DFT results

Crystal & Space group & System & Method & Remark & Result \\
\hline
trigonal Ta$_2$ZnS$_4$ & P-3m1 & - & PBE+D3(BJ) & - & lattice parameter a 3.360 Å; length of lattice vector c 12.06 Å \\
CdI2-type TiTe$_2$ & - & two-dimensional (2D) nanosheet, 4L & PBE+D3(BJ) & - & mean NN distance 2.750 Å; vertical distance between the top and bottom atoms 22.77 Å; average spacing between adjacent layers 6.421 Å \\
orthorhombic ordered WSi$_{0.5}$Ge$_{1.5}$ & Amm2 & - & PBE & - & volume per atom 15.0 Å^3/atom \\
triclinic ordered MgGa$_{0.5}$Al$_{1.5}$O$_4$ & P1 & Sn dopant on an Al site (site 3 of 3), 1 of 6 replaced & r2SCAN & - & lattice parameter a 3.171 Å; b-axis length 5.566 Å; length of lattice vector c 8.559 Å; mean dopant–neighbour distance over the 6 closest atoms 2.254 Å; volumetric strain based on volume per atom 5.236 % \\
CsAlMo2O8 & P-3m1 & - & LDA & - & calculated max. energy gap near E$_F$ 3.887 eV; calculated HOMO-LUMO gap 3.887 eV \\
Zr2Ni & I4/mcm & (101) surface, 4.0 Å film & PBE & doubtful: it includes the strain energy of another functional's geometry & γ$_{surf}$ 1.71 J/m^2 \\
HfZr2SnO8 & P-1 & - & SevenNet-l3i5 (machine-learned potential) & - & enthalpy of formation -2.93 eV per atom \\
CuCr2S4 & I41/amd & neutral Cr vacancy, 28-atom cell, from the pure elements & PBEsol & doubtful: it includes the strain energy of another functional's geometry & defect formation energy 3.63 eV \\